DFT results

## Si(110) surface with all other sites capped by H, band of the rock of SiH2 bonded to Cl and Ge (one mode per cell) at the reacting site after the step SiH2Cl2(g) → SiH2Cl* + Cl* (at two bonded surface atoms (bare Si and bare Ge)), 1.3 nm² cell
r²SCAN+rVV10 results
remark: not checked against measurements; the product may have lower forms
infrared intensity per cell for polarization perpendicular to the surface: 1.0 km/mol

## a shorted capacitor of wurtzite Al0.67Sc0.33N (0001) between Ti-ended TiN(111) electrodes, 8 cation planes thick, ordered alloy with zigzag chains of the rarer cation, rock-salt TiN strained to fit the film, single domain, with Al in place of the metal of the electrode's first plane at its top interface
PBEsol with a finer k-mesh on r²SCAN+rVV10 geometries results
remark: not checked against measurements; the electrode is strained by up to 5.6%; an interface reacted
net energy change on reversing the polarization from down to up: -1.25 J/m2

## Ge(100)-(2×1), with one OH and one H on each dimer, and every OH on the same side of the row, after replacing 3.1 OH per nm² by F, reaction OH(surface) + HF(g) → F(surface) + H2O(g), 1.28 nm² cell
RPBE//r²SCAN+rVV10 results
remark: r2SCAN+rVV10 missed its lab check on metals
coverage-averaged reaction energy, 0 → this coverage: -0.33 eV
avg. reaction energy, initial coverage 2.3 nm⁻², final coverage as stated: -0.36 eV

## bare W(110) slab, intact adsorbed NEt3, coverage 0.88 per nm²
r²SCAN on r²SCAN+rVV10 geometries results
work function with the adsorbate present: 3.46 eV

## Rh (rhodium) (Fm3̄m), (320)-oriented surface, unreconstructed, vicinal to (110)
RPBE on rescaled PBEsol geometries results
remark: not checked against measurements
electron work function: 4.39 eV
observed: Rh (fcc, Fm-3m): work function 4.8 eV (photoelectric)

## monoclinic gallium oxide, calcium–lithium complex (Ca_{Ga}–Li_{Ga}), in its lowest form at each charge
r2SCAN results
remark: the supercell may bias an open shell's anisotropy; not checked against measurements
lowest eigenvalue of the elastic dipole tensor in charge state 0 (positive for lattice expansion): 6.7 eV
median of the three elastic dipole tensor eigenvalues for the defect with charge 0 (positive when the crystal tends to expand): 16.6 eV
maximum eigenvalue of the elastic dipole tensor P_ij for q = 0 (positive = expansive): 19.6 eV

## reaction Ni(CH2CHCH2)(Cp)* → Ni(CH2CHCH)(Cp)* + H* on Al/Ni-terminated NiAl(110) precovered with 2.1 CH3CH(CH2)CH3 per nm², 0.94 nm² cell
RPBE//rev-vdW-DF2 results
remark: the reactant is unbound in this method, so this means little
E_TS − E_IS, with the adsorbed reactant as initial state: 1.50 eV

## WC (tungsten carbide) (P6̄m2), suspended 1.86 nm diameter [21̄1̄0]-oriented nanowire, 76 atoms per repeat, as W38C38
RPBE on rescaled r²SCAN geometries results
g(E_F), electronic density of states per atom at the Fermi level: 0.361 states/(eV atom)

## θ-alumina (C2/m), magnesium–nitrogen complex (Mg_{Al}–N_{O}), charge +1, spin 1/2, on the O site with 3 Al at a mean 1.83 Å and the Al site with 6 O at a mean 1.93 Å, about C1 symmetry, nucleus: N with 1 O at 1.38 Å and 2 Al at 1.91 to 2.10 Å, part of the defect and with the most spin
r²SCAN on HSE06 geometries results
¹⁴N nuclear quadrupole coupling constant: -6.93 MHz
net unpaired spin inside the atomic Voronoi polyhedron: 0.706 electrons

## an O vacancy in amorphous In-Zn oxide (In:Zn = 5:1), mean over sites
r2SCAN results
remark: a learned potential made the glass; not checked against measurements; the RPA puts such levels lower in energy; some of its traps are shallow in r2SCAN, and may ionise in a larger cell; leaves out sites that trap nothing; at some sites another trap is over 1 eV lower
(+2/0) CTL below the CBM: -0.76 eV

## reaction cyclo[CCHCHCHCH]* → CHCHCHCHC* on Si-terminated hexagonal MoSi2(10-11)
rev-vdW-DF2 results
remark: not checked against measurements
ΔE_rxn (species adsorbed separately): -0.22 eV

## unsupported (010) nanosheet comprising 6 cationic layers of orthorhombic Pca21-HfO₂, polar axis c, 2×1 cell, bare, doped with 2 N for O and 1 O vacancy per 53 Å² cell, dopants in the outermost cation layer at the face with the higher vacuum level before doping
one-shot HSE06 on r²SCAN+rVV10 orbitals and geometries results
remark: the same calculation in r2SCAN+rVV10 missed its lab check; the doped film is only metastable with the dopants in the middle; includes a rearrangement of a face with the dopants in the middle
segregation energy relative to the middle of the film (negative if favorable): -0.113 eV per N